With RPBE//r2SCAN+rVV10, we obtain for the reaction Ga(py)2* + 3 F* → Ga vacancy + GaF3(py)2(g) (py = pyridine) at a top Ga atom (originally bonded to 3 F and 2 O) on fluorinated β-Ga2O3(010) with 11.6×10¹⁴ F/cm² (1.37 nm² cell) (remark: not checked against measurements; a state may be metastable; crowded by its periodic images; the surface is metastable, as it has a lower form) a ΔE_des of the etch product of 1.06 eV.
With HSE06-D3(BJ)//r2SCAN+rVV10, we obtain for the reaction Al(HCOO)* + 2 F* → Al vacancy + AlF2(HCOO)(g) at a top Al atom (originally bonded to 5 F) on α-AlF3(01-12), five-coordinated site (1.92 nm² cell) (remark: not checked against measurements) a ΔE_des of the etch product of 5.94 eV.
With RPBE//r2SCAN+rVV10, we obtain for the reaction CuI(PMe3)* → CuI(PMe3)(g) at the added Cu atom (originally bonded to 3 Cu) on Cu(111) surface with an adatom (1.37 nm² cell) (remark: not checked against measurements) a ΔE_des of the etch product of 0.68 eV.
Calculations on the reaction Sc(OCH3)2* + F* → Sc vacancy + ScF(OCH3)2(g) at a top Sc atom (originally bonded to 5 F) on ScF3(100) at its fivefold site (1.62 nm² cell) with ωB97M-V//r2SCAN+rVV10 (remark: not checked against measurements; the vacancy's form may be peculiar to r2SCAN+rVV10) yield a ΔE_des of the etch product of 5.64 eV.
With ωB97M-V//r2SCAN+rVV10, we obtain for the reaction InI2* + F* → In vacancy + InFI2(g) at a top In atom (originally bonded to 3 O and 3 F) on fluorine-terminated bixbyite-type In2O3(111) with a F surface density of 3.4 nm⁻² (1.78 nm² cell) (remark: not checked against measurements; a state may be metastable) a ΔE_des of the etch product of 5.75 eV.
With ωB97M-V//r2SCAN+rVV10, we obtain for the reaction Hf(NH3)2* + 4 F* → Hf vacancy + HfF4(NH3)2(g) at a top Hf atom (originally bonded to already come out onto the surface, 6.3 Å from its site, and has 6 F) on HfO2(-111) (monoclinic, fluorinated surface, 18.3 F/nm²) (in a rebuilt form of the surface, 1.31 nm² cell) (remark: not checked against measurements; the surface has many rebuilt forms, and lower ones may exist; the surface is metastable, as it has a lower form) a ΔE_des of the etch product of 4.05 eV.
With rev-vdW-DF2//r2SCAN+rVV10, we obtain for the reaction HfBr3* + F* → Hf vacancy + HfFBr3(g) at a top Hf atom (originally bonded to 5 F and 1 O) on amorphous HfO2 with 6.7 F/nm² (1.19 nm² cell) (remark: not checked against measurements; a state may be metastable; one patch of a glass that a learned potential made; the surface is metastable, as it has a lower form) a ΔE_des of the etch product of 3.26 eV.
Calculations on the reaction Cu(dmae)2* → Cu vacancy + Cu(dmae)2(g) (dmae = 2-dimethylaminoethoxide) at a top Cu atom (originally bonded to 4 Cl) on CuCl2(001) (1.67 nm² cell) with HSE06-D3(BJ)//r2SCAN+rVV10 (remark: not checked against measurements; a ligand is more a radical than an anion; a lower magnetic state may exist; a state may be metastable; its electronic state is in doubt) yield a ΔE_des of the etch product of 2.61 eV.